Calculated properties

At the GW (G0W0 from r2SCAN) level, beryllium acetylide (P4_2/mnm) shows a calculated E_gap of 3.13 eV.
At the DFT-PBEsol level, KB3S5 (P1) (+1.2% strain applied along the [010] axis) shows an atomic volume of 20.5 Å3/atom.
According to DFT-PBEsol, Co2MnGd2 (Immm) has a formation energy of -0.12 eV per atom.
At the PET-OMat-S (machine-learned potential) level, gallium arsenide (P4_2/mnm) ((001) in-plane biaxial strain of +3.6%) shows a lowest optical phonon frequency at Γ (imaginary shown as negative) of 37.76 cm-1.